Simulation summary

## α-cristobalite SiO2(101) with 2.4 OSiMe3 and 2.4 OH per nm², etch step (*O)Si(CH3)3 + FNO(g) → (*O)SiF(CH3)2 + CH3(NO)(g) (FNO replacing CH3), 1.63 nm² cell
ωB97M-V//r2SCAN+rVV10 with a CCSD(T) cluster correction results
remark: not checked against measurements; a better way to the gas may need less; a structure isn't fully relaxed
product desorption energy: 0.38 eV

## ligand exchange reaction [Zn(H2O)6]²⁺ + C3H3NS → [Zn(C3H3NS)(H2O)5]²⁺ + H2O in water, ligand, in any protonation state: thiazole
LC-ωPBE-D3(BJ)/SMD//B3LYP-D4 with no outer waters results
remark: the same calculation in ωB97M-V/SMD missed its lab check; the method's mean absolute error on like measurements is 8.8 log units
decadic logarithm of the complexation constant at 25 °C: 2.1

## H2O* on Rh(111)
rev-vdW-DF2 results
vibrational zero-point energy change accompanying adsorption: 0.07 eV
net Bader charge of the adsorbate: 0.06 e
Δφ on adsorption at 1.01 nm² per adsorbate: -0.51 eV
highest unscaled harmonic adsorbate frequency ω_max: 3628 cm⁻¹

## bare W(110) surface, reaction HfCp2Cl2 → Hf(C5H5)2Cl* + Cl* (HfCp2Cl2 = dichlorobis(cyclopentadienyl)hafnium) at a full inhibitor layer of acetic acid (bound by AcOH → C2H3O2* + ½ H2; 7.4 per nm²), in-plane cell area 1.48 nm², pressure of the gas 10 Pa
transition-state theory on rev-vdW-DF2//r2SCAN+rVV10 results
remark: not checked against measurements; from a constrained structure, not a true saddle; with estimated vibrations
log10 of the surface reaction rate constant relative to the adsorbed state, k in s⁻¹, T = 250 °C: -49.3